DFT results

* α-cristobalite SiO2 (101) with a trimethylsiloxy grafting density of 2.4 nm⁻² and a surface OH density of 2.4 nm⁻², surface C atom (bonded to 3 H, and to C of the adsorbate; 1.8 Å below the adsorbate-free surface's top heavy atom) beside reacted acetone (turned into C4H9O (with CH3 from the slab, on Si)), adsorbed at an areal density of 0.61/nm²: r2SCAN on r2SCAN+rVV10 geometries (remark: one of several forms of this termination; other products may be lower) Bader charge on C in the ground state -0.03 e, Bader charge of C with the core hole (hole charge included) -1.14 e